DFT results

r²SCAN+SOC run on Ge6STe5 [P1], As-for-Te substitution (AsTe) (site 4 of 5), substituted fraction x = 1/10 (remark: doubtful: it includes the strain energy of another functional's geometry) finished: energy of substitution = 0.48 eV
PET-OMat-S (machine-learned potential) run on CuBS2 [I-42d], Pd substituting for Cu, 1 in 8 finished: energy of substitution = 0.80 eV
DFT-LDA run on Ti3Zn2Ga [C2/m], Al-for-Ga substitution (AlGa), substituted fraction x = 1/6 (remark: doubtful: it includes the strain energy of another functional's geometry) finished: energy of substitution = 0.34 eV
DFT-LDA run on enargite-type Cu3PSe4, Sn-for-Cu substitution (SnCu) (site 1 of 2), substituted fraction x = 1/12 (remark: doubtful: it includes the strain energy of another functional's geometry) finished: energy of substitution = 0.59 eV
PET-OMat-S+D3(BJ) (machine-learned potential) run on P2Se [P21/m], I substituting for Se, 1 in 8 finished: energy of substitution = 0.28 eV
DFT-LDA run on 2H-TaS2, Te-for-S substitution (TeS), substituted fraction x = 1/16 (remark: doubtful: it includes the strain energy of another functional's geometry) finished: energy of substitution = 1.42 eV
GGA-PBEsol run on CsPdF6 [R-3m], Ir-for-Pd substitution (IrPd), substituted fraction x = 1/8 finished: energy of substitution = -3.47 eV
r²SCAN+SOC run on In3GaAs2Sb2 [Pmm2], Al-for-In substitution (AlIn) (site 2 of 2), substituted fraction x = 1/12 (remark: doubtful: it includes the strain energy of another functional's geometry) finished: energy of substitution = -0.21 eV
GGA-PBEsol run on Hg3SSe2 [Cc], Zn substituting for Hg (site 3 of 3), 1 in 18 finished: energy of substitution = -0.90 eV
GGA-PBEsol run on Fe5Al6 [C2/m], Mn-for-Fe substitution (MnFe) (8-fold site), substituted fraction x = 1/15 finished: energy of substitution = 0.45 eV
r²SCAN+SOC run on Ga3AlPAs3 [Pc], Be-for-Al substitution (BeAl), substituted fraction x = 1/4 (remark: doubtful: it includes the strain energy of another functional's geometry) finished: energy of substitution = 0.98 eV
HSE06 hybrid DFT run on In2ZrSe3 [P2_1/m], As-for-Se substitution (AsSe) (3-fold site), substituted fraction x = 1/12 (remark: doubtful: it includes the strain energy of another functional's geometry) finished: energy of substitution = 1.47 eV
r²SCAN+D3(BJ)-ATM run on B2 IrAl [Pm-3m], Sb-for-Al substitution (SbAl), substituted fraction x = 1/16 finished: energy of substitution = 4.86 eV
DFT-LDA run on wollastonite-type CaGeO3, Bi-for-Ge substitution (BiGe) (site 2 of 3), substituted fraction x = 1/6 (remark: doubtful: it includes the strain energy of another functional's geometry) finished: energy of substitution = 3.67 eV
GGA-PBEsol run on UIrSi3 [I4mm], Pd-for-Ir substitution (PdIr), substituted fraction x = 1/5 finished: energy of substitution = 0.89 eV
N12 run on güggenite (MgCu2O3), P-for-Mg substitution (PMg), substituted fraction x = 1/8 (remark: doubtful: it includes the strain energy of another functional's geometry) finished: energy of substitution = 1.44 eV
PBEsol+D3(BJ) run on CdHgSeTe [P-4m2], S-for-Te substitution (STe) (next to 4 Hg), substituted fraction x = 1/8 finished: energy of substitution = -0.56 eV
optB86b-vdW run on anticotunnite Mg2Si, Ba-for-Mg substitution (BaMg) (12-fold site), substituted fraction x = 1/16 (remark: doubtful: it includes the strain energy of another functional's geometry) finished: energy of substitution = 0.70 eV
SevenNet-0 (machine-learned potential) run on Zr2Ta2WC5 [Cm], Al substituting for Zr (site 2 of 2), 1 in 6 finished: energy of substitution = 2.45 eV
optPBE-vdW run on CuSiO3 [Pmma], Cl substituting for O (2-fold site), 1 in 18 (remark: not the ground state; doubtful: it includes the strain energy of another functional's geometry) finished: energy of substitution = 3.39 eV
r2SCAN meta-GGA run on SrSnO3 [Cmcm], Pb-for-Sn substitution (PbSn), substituted fraction x = 1/6 finished: energy of substitution = 2.60 eV
GGA-PBEsol run on Ga7AlP2As6 [R3m], In-for-Ga substitution (InGa) (site 4 of 7), substituted fraction x = 1/21 finished: energy of substitution = 0.29 eV
PET-OMAD-S (machine-learned potential) run on HfZr4Zn3 [P4/mmm], Nb-for-Zr substitution (NbZr) (next to 4 Hf, 4 Zn and 4 Zr), substituted fraction x = 1/16 (remark: doubtful: it relaxed to a cell whose proportions differ from the given one's by over 8%) finished: energy of substitution = 0.46 eV
GGA-PBEsol run on BaTaRuAs2 [I-4m2], Al-for-As substitution (AlAs), substituted fraction x = 1/10 finished: energy of substitution = 1.69 eV